First-principles data

Crystal & Symmetry & System & Method & Remark & Result \\
\hline
hcp Mg & P6$_3$/mmc & - & TASK & not checked against measurements & ballistic conductance per unit area across the (0001) plane 0.511 ×10¹⁵ S/m²; ballistic conductance per unit area across the (10-10) plane 0.457 ×10¹⁵ S/m²; ballistic conductance per unit area across the (11-20) plane 0.470 ×10¹⁵ S/m²; ballistic conductance per unit area across the (10-11) plane 0.488 ×10¹⁵ S/m²; ⟨G/A⟩ in the ballistic limit, averaged over all plane normals 0.499 ×10¹⁵ S/m² \\
cubic Laves phase CaAl$_2$ & - & DFT-r2SCAN optimised crystal structure & r²SCAN & - & ballistic conductance per unit area across the (001) plane 0.649 ×10¹⁵ S/m²; ballistic conductance per unit area across the (110) plane 0.642 ×10¹⁵ S/m²; ballistic conductance per unit area across the (111) plane 0.599 ×10¹⁵ S/m² \\
Pt2Mo-type Ni$_2$V & - & - & r²SCAN & not checked against measurements & ballistic conductance per unit area across the (001) plane 0.597 ×10¹⁵ S/m²; ballistic conductance per unit area across the (100) plane 1.49 ×10¹⁵ S/m²; ballistic conductance per unit area across the (010) plane 1.15 ×10¹⁵ S/m²; ballistic conductance per unit area across the (110) plane 1.37 ×10¹⁵ S/m²; ballistic conductance per unit area across the (101) plane 1.42 ×10¹⁵ S/m²; ballistic conductance per unit area across the (011) plane 1.06 ×10¹⁵ S/m² \\
Hg$_3$Ca$_5$ & I4/mcm & DFT-r2SCAN optimised crystal structure & PBEsol & - & ballistic conductance per unit area across the (001) plane 0.336 ×10¹⁵ S/m²; ballistic conductance per unit area across the (100) plane 0.309 ×10¹⁵ S/m²; ballistic conductance per unit area across the (110) plane 0.322 ×10¹⁵ S/m²; ballistic conductance per unit area across the (101) plane 0.328 ×10¹⁵ S/m²; ballistic conductance per unit area across the (111) plane 0.331 ×10¹⁵ S/m² \\
Al$_2$Ru$_3$B$_2$ & Cmmm & structure optimized with r2SCAN, axes chosen so that b > a > c & r²SCAN with spin–orbit coupling & - & ballistic conductance per unit area across the (001) plane 0.573 ×10¹⁵ S/m²; ballistic conductance per unit area across the (100) plane 0.556 ×10¹⁵ S/m²; ballistic conductance per unit area across the (010) plane 0.355 ×10¹⁵ S/m²; ballistic conductance per unit area across the (110) plane 0.549 ×10¹⁵ S/m²; ballistic conductance per unit area across the (101) plane 0.549 ×10¹⁵ S/m²; ballistic conductance per unit area across the (011) plane 0.571 ×10¹⁵ S/m² \\
LaMgSi2 & I41/amd & r2SCAN structure & r²SCAN with spin–orbit coupling & - & ballistic conductance per unit area across the (001) plane 0.130 ×10¹⁵ S/m²; ballistic conductance per unit area across the (100) plane 0.247 ×10¹⁵ S/m²; ballistic conductance per unit area across the (110) plane 0.248 ×10¹⁵ S/m²; ballistic conductance per unit area across the (101) plane 0.248 ×10¹⁵ S/m²; ballistic conductance per unit area across the (111) plane 0.248 ×10¹⁵ S/m² \\
V2Al5Ge5 & Cmcm & r2SCAN structure, axes a < c < b & PBEsol & - & ballistic conductance per unit area across the (111) plane 0.234 ×10¹⁵ S/m² \\
TlPdLa & P-62m & DFT-r2SCAN optimised crystal structure & r²SCAN & - & ballistic conductance per unit area across the (0001) plane 0.484 ×10¹⁵ S/m²; ballistic conductance per unit area across the (10-10) plane 0.312 ×10¹⁵ S/m²; ballistic conductance per unit area across the (11-20) plane 0.306 ×10¹⁵ S/m²; ballistic conductance per unit area across the (10-11) plane 0.476 ×10¹⁵ S/m² \\
Nb$_3$PbS$_6$ & P6$_3$/mcm & DFT-r2SCAN optimised crystal structure & r²SCAN with spin–orbit coupling & - & ballistic conductance per unit area across the (0001) plane 0.0456 ×10¹⁵ S/m²; ballistic conductance per unit area across the (10-10) plane 0.241 ×10¹⁵ S/m²; ballistic conductance per unit area across the (11-20) plane 0.242 ×10¹⁵ S/m²; ballistic conductance per unit area across the (10-11) plane 0.229 ×10¹⁵ S/m² \\
Be$_5$Zr & P6/mmm & DFT-r2SCAN optimised crystal structure & HSE06 & - & ballistic conductance per unit area across the (0001) plane 0.352 ×10¹⁵ S/m²; ballistic conductance per unit area across the (10-10) plane 0.393 ×10¹⁵ S/m²; ballistic conductance per unit area across the (11-20) plane 0.392 ×10¹⁵ S/m²; ballistic conductance per unit area across the (10-11) plane 0.381 ×10¹⁵ S/m² \\
Y$_5$Si$_3$H & P6$_3$/mcm & DFT-r2SCAN optimised crystal structure & HSE06 & a lower, magnetic state may exist & ballistic conductance per unit area across the (0001) plane 0.285 ×10¹⁵ S/m²; ballistic conductance per unit area across the (10-10) plane 0.161 ×10¹⁵ S/m²; ballistic conductance per unit area across the (11-20) plane 0.162 ×10¹⁵ S/m²; ballistic conductance per unit area across the (10-11) plane 0.242 ×10¹⁵ S/m² \\
PbCuLa & P6$_3$/mmc & DFT-r2SCAN optimised crystal structure & PBEsol & - & ballistic conductance per unit area across the (0001) plane 0.105 ×10¹⁵ S/m²; ballistic conductance per unit area across the (10-10) plane 0.164 ×10¹⁵ S/m²; ballistic conductance per unit area across the (11-20) plane 0.169 ×10¹⁵ S/m²; ballistic conductance per unit area across the (10-11) plane 0.162 ×10¹⁵ S/m² \\